Computed values

Formula  Case  Method  Remark  C-H distance at the transition state (a bond that the reaction breaks) [Å]  Lower bound on the transition state's imaginary frequency [cm-1]
clean Cu(111) surface  reaction BuPO3H2 → C4H10O3P* + H* (by C-H scission; BuPO3H2 = butylphosphonic acid), surface cell area 1.48 nm²  r2SCAN+rVV10  -  1.69  973
Mo(110) with a (2×1) array of threefold-coordinated O adatoms at a coverage of 0.5 ML  reaction Hf(NMe2)4 → C8H23HfN4* + H* (by C-H scission, on the surface's metal atoms; Hf(NMe2)4 = tetrakis(dimethylamido)hafnium), surface cell area 1.12 nm²  r2SCAN+rVV10  crowded by its periodic images; other bonds change too  1.63  682
clean W(110) surface  reaction SiPh(OMe)3 → C9H13O3Si* + H* (by C-H scission; SiPh(OMe)3 = trimethoxy(phenyl)silane), surface cell area 1.13 nm²  r2SCAN+rVV10  crowded by its periodic images  1.70  1082